Computed values

H* + NiCl₂* → HCl* + NiCl* on Al-terminated Ni₂Al₃(101̄1) by RPBE//rev-vdW-DF2 (remark: this method puts whole depositions too far uphill) → reaction energy relative to isolated adsorbed species, without coadsorbate interactions 1.85 eV
Pt(CH₃)₂(CO)₂(g) + 2 N₂O(g) → Pt(s) + 4 CO(g) + 3 H₂(g) + 2 N₂(g) by r2SCAN+rVV10//rev-vdW-DF2 (remark: this method missed its lab check, putting depositions too far uphill) → ΔE_el for the reaction -0.51 eV, Gibbs free energy change at 200 °C for gaseous reactants and products each at 1 bar -5.10 eV, Gibbs free energy change at 300 °C for gaseous reactants and products each at 1 bar -5.88 eV, Gibbs free energy change at 400 °C for gaseous reactants and products each at 1 bar -6.67 eV
near-interface O vacancy with both H and F added, for a-HfO₂ on a-SiO₂, 1.2 Å into the amorphous HfO2 from interface 1 by HISS (remark: one site in one model; a metastable level in HSE06; the same calculation in HSE06 missed its lab check) → E_t − E_v (+2/+1), a-HfO₂ 5.19 eV, E_t − E_v (+1/0), a-HfO₂ 2.54 eV
aqueous oxidation of the Si-As bond of SiF3-AsH2 (a cluster model of arsenic-doped silicon) by H2O2, 3 further explicit waters, etchant at 1 mol/L, multistep oxidation by LC-ωPBE-D3(BJ)/SMD//B3LYP-D4 (remark: this method missed its lab check; the change with temperature is unreliable) → log10 of the per-bond transition state theory rate in s⁻¹ at 80 °C in 1 M etchant -1.3
non-crystalline HfAl₂O₅, reaction Hf-O + H2 → Hf-H + H-O of one molecule with one Hf-O bond, at one 1.93 Å bond picked for a low transition state, with the attacked Hf bonded to 7 O, and the leaving O to 2 Hf at an angle of 150° to the bond by r2SCAN+rVV10 (remark: barely checked against measurements; a learned potential made the glass; probably about 0.2 eV too low, to judge by coupled cluster on molecules; the search is unsure in glasses with a metal; the attacked bond doesn't fully break) → transition state energy E_TS (referenced to the free gas and pristine glass) 1.39 eV, E_act with respect to the molecule's most favorable state next to the bond 0.85 eV
4H-SiC in P63mc, interstitial As, 4H polytype, charge +5, no free-carrier scattering, averaged over directions by r2SCAN + T-matrix and Boltzmann transport (remark: this method missed its lab check on dopants that give free carriers; the defect's scattering is probably a little low) → lattice thermal conductivity (LTC) with 1 × 10^17 defects/cm^3 at room temperature 427 W/(m·K), κ_lat(300 K) at a defect concentration of 1×10¹⁸ cm⁻³ 413 W/(m·K), κ_lat(300 K) at a defect concentration of 1×10¹⁹ cm⁻³ 328 W/(m·K), lattice heat conductivity for 1 × 10²⁰ defects per cubic centimetre at room temperature 167 W/(m·K)
bixbyite diindium trioxide in #206, In vacancy complexed with a W-on-In substitution (V_{In}–W_{In}), charge +1, spin 1/2, on the In site with 6 O at a mean 2.18 Å and the In site with 6 O at a mean 2.19 Å, about C1 symmetry, nucleus: O with 4 In at 2.16 to 2.22 Å, 2.66 Å from the atom with the most spin by PBEsol on HSE06 geometries (remark: this charge is never the stable one; the sign means little, as η is near 1) → ¹⁷O quadrupole coupling constant -1.42 MHz
amorphous InGaO_x (In/Ga = 2/1), O atom (neighbours Ga at 1.81 Å (which has 4 O), Ga at 1.96 Å (5 O), In at 2.08 Å (6 O)), defect-free, quenched sample 1, 1 eV broadening, energy scale calibrated to ZnO's measured peak by LAK with a full core hole on r2SCAN geometries (remark: such values missed their lab check; a learned potential made the glass) → oxygen K-edge XAS onset (0.25 Mb cross-section threshold) 531.99 eV, spectral centroid E_c of the oxygen K-edge absorption in the range 528 to 548 eV 538.71 eV, position of the 1st of 2 absorption peaks at the O K edge 533.8 eV, energy position of oxygen K-edge XANES peak 2 of 2 539.9 eV